* initially clean Ir(100) after adsorption of 27.2 O atoms per nm², reaction 1/2 O2(g) → O(surface), 1.18 nm² cell: r²SCAN+rVV10 (remark: this method missed its lab check; a rebuilt layer, which a real surface needn't reach) average reaction energy from zero to this coverage -1.37 eV, mean reaction energy between 20.4 nm⁻² and this coverage -1.23 eV
* (101) surface of α-cristobalite SiO2 with a single-silanol density of 4.9 nm⁻², surface O atom (bonded to Si, and to Sb of the adsorbate; 0.4 Å below the adsorbate-free surface's top heavy atom) beside the adsorbed product of the step O-SbCl2* + Se(SiMe3)2 → O-SbCl(Se(SiMe3))* + SiMe3Cl (earlier: SbCl3 binds at O-H and loses Cl as HCl), coverage 0.61 per nm²: HSE06 ΔSCF on r²SCAN+rVV10 geometries (remark: its lab check passed, but had no case like this; the product may have lower forms; less sure, as electrons probably drifted into a level that the hole pulls down) EB(O 1s) (adsorbate-free surface E_vac = 0, calibrated to one experimental line) 536.75 eV, EB(O 1s) − EB(substrate O 1s) -1.20 eV
* gaseous BMeCl, name: chloro(methyl)boron: binary-encounter-Bethe (BEB) theory on Hartree-Fock orbitals with an ωB97M-V threshold (remark: this method missed its lab check) maximum total EI cross section 8.02 Å²
* amorphous 1:1:2 indium-gallium-zinc oxide, In atom (neighbours O at 2.05, 2.09, 2.13, 2.16 and 2.18 Å; nearest metal Zn at 2.94 Å; 4.96 Å from the defect) at an O vacancy with one H 3.4 Å away (charge 0; as H on metal; the missing O was bonded to 2 Ga and 1 Zn; the metals nearest to the vacant site are Ga at 1.3 Å, Ga at 2.0 Å, Zn at 2.6 Å, Zn at 3.1 Å and Zn at 3.4 Å): HSE06 on r²SCAN geometries (remark: not checked against measurements; a learned potential made the glass; this method's Ga and In couplings were 30 to 70% too small in two measured radicals; the isotropic part lacks core polarization; this form is never the stable one in HSE06) ¹¹⁵In Fermi contact hyperfine coupling 75.7 MHz, ¹¹⁵In A-tensor principal value (smallest by absolute value) 72.9 MHz, middle eigenvalue of the In-115 hyperfine matrix (ordered by magnitude) 73.8 MHz, principal ¹¹⁵In hyperfine coupling constant of greatest magnitude 80.4 MHz
* β-Si3N4(0001) surface terminated with 6.0 NH2 and 6.0 NH per nm², band of the antisymmetric N-H stretch of weakly hydrogen-bonded NH2 bonded to Si (one mode per cell) at the reacting site after the step Ru(chd)(CO)3 → Ru(chd)(CO)2* + CO (chd = 1,3-cyclohexadiene), 1.5 nm² cell: r²SCAN+rVV10 (remark: not checked against measurements; the product may have lower forms) infrared intensity I⊥ (per cell, field perpendicular to the surface plane) 14 km/mol
* Ti2N (P42/mnm), Cl trapped at a vacancy of N, Cl next to 6 Ti: RPBE on rescaled r²SCAN geometries (remark: not checked against measurements; the lowest interstitial has a host atom off its site, which may take a high barrier to reach; in the undisturbed crystal it would dissolve less, bind to vacancies more strongly and perhaps move faster) interstitial Cl–vacancy binding energy without zero-point correction (positive = attractive) 1.86 eV, trapping energy of interstitial chlorine at the vacancy (positive if trapping is favourable, including r2SCAN zero-point energy) 1.86 eV
* AlN(0001) with 0.75 ML OH and 0.25 ML H2O on the top-layer Al atoms, band of the Al-O stretch of OH bonded to Al (mixed with the motion of the slab's own bonds; the lower in wavenumber of 2 such; 8 modes per cell), 1.0 nm² cell: DFT-PBEsol (remark: not checked against measurements; the slab has an unscreened polarization field; rough, from few k-points) infrared band strength per cell, summed over the two in-plane axes 500 km/mol
* cubic Al (Fm-3m, No. 225), randomly distributed substitutional Br on Al sites, 2.9 per 100 lattice sites, atoms at rest, averaged over directions: LDA + Kubo-Greenwood on PBEsol geometries (remark: many defects may have changed form on relaxing) residual resistivity ρ0 10.2 micro-ohm cm, concentration-normalised residual resistivity of the defects 3.5 μΩ cm per % of sites